Simulation summary

According to DFT (PBEsol), cobalt at the aluminum position (CoAl) in MoAl12 (Im-3, No. 204) (doped with 4.17% cobalt) has an a of 7.485 Å, an average distance from the impurity site to the 11 nearest atoms of 2.711 Å and a relative change in volume per atom of -2.017 %.

According to r2SCAN+SOC, Y3PdIn2Al3(10-10) (P-62m, No. 189) (d_slab = 12.3 Å) has a work function Φ of 3.5 eV.

At the PET-OMat-S+D3(BJ) (machine-learned potential) level, a neutral yttrium vacancy (VY) (site 2 of 2) in Y3Sc4N7 (R-3m, No. 166) (pure-element reservoirs, 42-atom supercell) shows a formation enthalpy of 8.7 eV.

According to PET-OMat-S (machine-learned potential), Sn8Ge4PbSi3 (Pm, No. 6) has a ΔHf of 0.1 eV atom⁻¹.

According to HSEsol, Mg2Cd3STe4(100) (Imm2, No. 44) (d_slab = 4.5 Å) has an E_vac − E_CBM of 3.1 eV.

At the vdW-DF3-opt2 level, Ba2Au2Sn (Immm) shows an electronic density of states near the Fermi level (within about 0.2 eV) of 0.347 states/eV per atom.

According to HSEsol, the (101) surface of NbV4Mn5 (P4/mmm) (8.5 Å film) (remark: doubtful: it includes the strain energy of another functional's geometry) has a surface energy γ of 4.0 J/m².

At the EAM (force field) level, Co3Ag2Cu3 (P3m1, No. 156) shows a Hill shear modulus of 36.74 GPa, a modulus of elasticity (Hill average) of 100.5 GPa, a stiffness matrix element C11 of 177.4 GPa, a stiffness matrix element C12 of 112.7 GPa, a stiffness matrix element C13 of 85.81 GPa and a stiffness matrix element C33 of 219.7 GPa.

At the MACE-MPA-0 (machine-learned potential) level, Fe substituting for Ru in SrRu2GeAs (I4mm) (1 in 10) shows an energy of substitution of 0.7 eV.

According to SevenNet-l3i5 (machine-learned potential), V4MnIr5 (P4/mmm) has a Hill shear modulus of 114.7 GPa, a modulus of elasticity (Hill average) of 302.9 GPa, a stiffness matrix element C11 of 442.4 GPa, a stiffness matrix element C12 of 147.9 GPa, a stiffness matrix element C13 of 236.5 GPa and a stiffness matrix element C33 of 408.8 GPa.

According to HISS, a neutral tantalum vacancy (VTa) in a sheet of TaOI2 (32-atom host supercell) (remark: doubtful) has an E_vac − E_CBM of 5.0 eV.

At the HSEsol level, SrSnS3 (R-3) shows a computed smallest direct gap of 2.701 eV.

At the hybrid DFT (HSE06) level, Rb2TiBr4I2(010) (C2/m, No. 12) (d_slab = 15.0 Å) shows a surface energy γ of 0.1 J/m².

According to PBEsol+DMFT, a sheet of PdF4 (Cmce) (2 layers) has a maximum PM-phase persistent d-shell moment of 0.024 μ_B and a largest equal-time local magnetic moment of any d shell of 1.029 μ_B.

At the vdW-DF-cx level, Ir4PtCu (Amm2, No. 38) shows a cell volume per atom of 14 Å³ per atom.

According to DFT (PBEsol), the (110) surface of YAlC (Cmcm) (6.5 Å film) has a work function Φ of 3.2 eV.

At the DFT (PBEsol) level, platinum at the iridium position (PtIr) in IrPd3Al4 (R3, No. 146) (1 in every 4 substituted) shows an energy of substitution of -0.6 eV.

At the DFT (PBEsol) level, V3Mo3Si2 (R32, No. 155) shows an electronic density of states near the Fermi level (within about 0.4 eV) of 0.500 states/eV per atom.

According to DFT (r2SCAN), VCr3Rh20 (Fmm2, No. 42) has an average distance d_avg from V to the 12 nearest atoms of 2.667 Å.

According to hybrid DFT (HSE06), TiNb2Mo3(010) (Amm2, No. 38) (d_slab = 6.8 Å) (remark: doubtful: it includes the strain energy of another functional's geometry) has a surface energy γ of 2.8 J/m².

According to DFT (r2SCAN), Ni5Al3 (Cmmm, No. 65) (remark: doubtful: it includes the strain energy of another functional's geometry) has a ΔHf of -0.6 eV atom⁻¹.

At the hybrid DFT (HSE06) level, yttrium at the scandium position (YSc) in a sheet of ScInS3 (1 in every 4 substituted) (remark: doubtful) shows an ionisation energy of 7.1 eV.

At the LDA+SOC level, a sheet of SiSe2 (P-4m2) (1 layer) shows an E_vac − E_CBM of 4.0 eV.

At the HSE06+D3(BJ) level, germanium at the antimony position (GeSb) (site 2 of 4) in Sb4SeTe5 (R3m, No. 160) (1 in every 16 substituted) (remark: doubtful: it includes the strain energy of another functional's geometry) shows an energy of substitution of 0.1 eV.

At the DFT (r2SCAN) level, Pb2SrCaTe4 (P2/m) shows a density of 6.186 g/cm3, a mean distance to the closest neighbouring atom of 3.262 Å, an a of 8.023 Å, a lattice parameter b of 4.633 Å, a lattice parameter c of 8.056 Å and a conventional unit-cell parameter β of 109.4 °.

According to DFT (r2SCAN), a neutral aluminum vacancy (VAl) (site 1 of 2) in In3AlN4 (Pm, No. 6) (32-atom host supercell) has a total spin moment ms of the cell of 3 μ_B and a largest local spin magnetic moment μ_spin of 0.703 μ_B.

According to hybrid DFT (HSE06), the (010) surface of SrLaCuSe3 (P21/m) (10.3 Å film) has an E_vac − E_CBM of 3.5 eV.

According to PET-OMat-S (machine-learned potential), CaLa2Pt2PdSn3 (Amm2) (remark: without LO-TO splitting) has a highest Γ-point phonon frequency of 180 cm⁻¹.

At the HSE06+D3(BJ) level, Ti2Te3Se3 (Pm) shows a computed E_gap of 0.0 eV.

At the DFT (r2SCAN) level, iridium at the indium position (IrIn) (6-fold site) in Pt2In3 (P-3m1, No. 164) (1 in every 18 substituted) shows an electronic density of states near the Fermi level (within about 0.4 eV) of 0.324 states/eV per atom.

According to PET-OMat-S (machine-learned potential), a neutral sulfur vacancy (VS) (next to 1 Ca and 5 Pb) in CaPb4S5 (I4/m, No. 87) (pure-element reservoirs, 30-atom supercell) has a formation enthalpy of 2.5 eV.

According to SevenNet-0 (machine-learned potential), V12Zn3HgN2 (I4mm, No. 107) has a ΔHf of -0.3 eV atom⁻¹.